A 2D form of In2S2Se [R-3m, no. 166] (1L) was studied in HSEsol, where its computed energy band gap equals 1.30 eV.
A film with its surfaces parallel to the (100) planes of YZnSn2 (around 9 angstroms thick, outermost tin swapped out for germanium) was studied in DFT (r2SCAN), where its DOS within ~0.2 eV of EF equals 0.426 states/eV per atom.
Within DFT (PBEsol), the (001) surface of Y2GeSb [Cmcm] (8.2 Å film) is found to have a WF of 3.64 eV.
Within HSE12, the (0 0 1) surface plane of Sn2HgBi2 [P-1, no. 2] (17.2 Å thick) is found to have a DOS within ~0.2 eV of EF of 0.366 states/eV per atom.
Within DFT (r2SCAN), the (100) surface of Ca2Pt2In [C2/c] (4.8 Å film) is found to have a surface energy σ of 1.01 J/m^2.
Tl2Pd3Se4 [Fmmm, no. 69] was studied in vdW-DF2 (remark: doubtful: the gap is so narrow that the bands may be crossed or inverted), where its computed direct band gap equals 0.361 eV.
Within HSE06+D3(BJ), a sheet of VPtSe3Te [Pm] (1 layer) (remark: doubtful) is found to have an electron affinity of 5.00 eV.
Ti4In [Immm, no. 71] was studied in TASK, where its DOS within ~0.2 eV of EF equals 0.884 states/eV per atom.
Within DFT (PBEsol), the (1 0 0) surface plane of BaFeCoP2 [I-4m2, no. 119] (3.7 Å thick) is found to have a surface energy σ of 1.53 J/m^2.
Within DFT (r2SCAN), Sn substituting for Sb in In7As5Sb2 [C2/m] (1 in 4) is found to have a substitution energy of 0.30 eV.
Cd substituting for In (next to 1 Ag, 6 In and 4 Ni) in Ni5AgIn9 [P31m] (11.1% Cd) was studied in SCAN+rVV10, where its DOS within ~0.4 eV of EF equals 0.322 states/eV per atom.
A neutral palladium-on-silicon antisite defect (5-fold site) in ZrPd2Si2 [Cmc21, no. 36] (supercell of 30 atoms) was studied in DFT (r2SCAN), where its mean outward NN displacement Δr around the defect equals 0.128 angstrom and its max. displacement of host atoms equals 0.332 angstrom.
Within vdW-DF, the (1 1 0) surface plane of IrCo2Ga [F-43m, no. 216] (4.1 Å thick) is found to have a WF of 4.68 eV.
Within MACE-MPA-0 (machine-learned potential), InGa3Al4N2P6 [Cm] is found to have a formation enthalpy of -0.34 eV per atom.
A neutral vacancy on the scandium sublattice (site 1 of 3) in Sc3GaAl2N6 [Pm, no. 6] (supercell of 24 atoms) was studied in DFT (r2SCAN) (remark: doubtful: the moment doesn't fit the electron count, so bands are partly filled on this k-mesh), where its total spin moment per cell equals 2.618 Bohr magnetons and its maximum spin magnetic moment on a single atom equals 0.583 Bohr magnetons.
A neutral zirconium-on-hafnium antisite defect (next to 9 Hf and 5 Pd) in Hf3ZrPd2 [P4mm, no. 99] (24-atom supercell, elemental reference states) was studied in DFT-LDA (remark: doubtful: it includes the strain energy of another functional's geometry), where its formation energy E_f equals 0.00 eV.